AlN (aluminium nitride), Li_Al-V_N associate, charge state +2, total spin 1/2, point group approx. Cs by PBEsol on HSE06 geometries → N↑ − N↓ summed over all Al atoms 0.02 electrons, N↑ − N↓ summed over all Li atoms 0.03 electrons, N↑ − N↓ summed over all N atoms 0.95 electrons
sapphire (aluminum(III) oxide), C_O-C_O associate, spin-1/2 center with charge +1 and roughly C1 symmetry by DD-PBE0 on HSE06 geometries → N↑ − N↓ summed over all Al atoms 0.25 electrons, N↑ − N↓ summed over all C atoms 0.62 electrons, N↑ − N↓ summed over all O atoms 0.13 electrons
rutile GeO2 (P42/mnm), Al on Ge's site next to Si on Ge's site, charge 0, spin 1/2, about Cs symmetry by DD-PBE0 on HSE06 geometries → N↑ − N↓ summed over all Al atoms -0.01 electrons, N↑ − N↓ summed over all Ge atoms -0.01 electrons, N↑ − N↓ summed over all O atoms 1.03 electrons, N↑ − N↓ summed over all Si atoms -0.01 electrons
hexagonal La2O3 (P-3m1), Al on La's site next to interstitial H, charge 0, spin 1/2, about C1 symmetry by DD-PBE0 on HSE06 geometries (remark: this charge is never the stable one; the cell is far too small for this state) → N↑ − N↓ summed over all Al atoms 0.00 electrons, N↑ − N↓ summed over all H atoms 0.00 electrons, N↑ − N↓ summed over all La atoms 0.55 electrons, N↑ − N↓ summed over all O atoms 0.45 electrons